Simulation summary

The point defect Ti<sub>i</sub> in 1T-TiS<sub>2</sub> (defect formation energy minimized over growth conditions) was studied in r2SCAN+rVV10 with HSE06 band edges (remark: further charges may be stable; Its formation energy is below zero at every Fermi level, so either the crystal takes up this defect in bulk, or a competing phase that would limit it isn't listed), where its formation energy with Fermi level at valence band top (charge +4) equals -2.95 eV, its formation energy with Fermi level at valence band top (charge +3) equals -2.36 eV, its formation energy with Fermi level at valence band top (charge +2) equals -1.76 eV, its formation energy with Fermi level at valence band top (charge +1) equals -1.15 eV and its formation energy with Fermi level at valence band top (charge 0) equals -0.53 eV.
The point defect Mg<sub>i</sub> in clinopyroxene MgGeO<sub>3</sub> (C2/c) (defect formation energy minimized over growth conditions) was studied in r2SCAN with HSE06 band edges (remark: further charges may be stable), where its formation energy with Fermi level at valence band top (charge +2) equals -1.82 eV, its formation energy with Fermi level at valence band top (charge +1) equals 1.57 eV and its formation energy with Fermi level at valence band top (charge 0) equals 4.27 eV.
Within r2SCAN with HSE06 band edges, the point defect S<sub>i</sub> in Sc<sub>4</sub>SeS<sub>5</sub> (C2/m) (defect formation energy minimized over growth conditions) (remark: further charges may be stable) is found to have a formation energy with Fermi level at valence band top (charge 0) of 1.34 eV.
Mg_Cu in Bi2CuSbO6 (P2_1/c) (in the growth environment that most promotes this defect) was studied in r2SCAN with HSE06 band edges, where its formation energy with Fermi level at valence band top (charge +1) equals -0.72 eV and its formation energy with Fermi level at valence band top (charge -1) equals 3.12 eV.